DFT results

crystal & space group & system & functional & remark & result \\
\hline
4H-SiC & P6$_{3}$mc, #186 & point defect $\mathrm{V_{C}}$, lowest-energy configuration for each charge state & DFT-HSE06 & it may have changed its form; not checked against measurements & change in formation energy at -2% biaxial strain in the (001) plane (charge +1, Fermi level at the valence band top) -216 meV \\
wurtzite ZnO & - & point defect $\mathrm{Ru_{Zn}}$, lowest-energy configuration for each charge state & DFT-HSE06 & it may have changed its form; not checked against measurements & change in formation energy at -2% biaxial strain in the (001) plane (charge 0) 73 meV \\
beta-Si$_{3}$N$_{4}$ & - & ($\mathrm{Al_{Si}}$–$\mathrm{O_{i}}$) defect complex, lowest-energy configuration for each charge state & DFT-HSE06 & the supercell may bias an open shell's anisotropy; a charge isn't stable at this strain; not checked against measurements & change in formation energy at -2% biaxial strain in the (001) plane (charge +1, Fermi level at the valence band top) 444 meV \\
corundum (Al$_{2}$O$_{3}$) & - & ($\mathrm{Ge_{Al}}$–$\mathrm{V_{O}}$) defect complex, lowest-energy configuration for each charge state & DFT-HSE06 & it may have changed its form; not checked against measurements & change in formation energy at -2% biaxial strain in the (001) plane (charge -1, Fermi level at the valence band top) 156 meV \\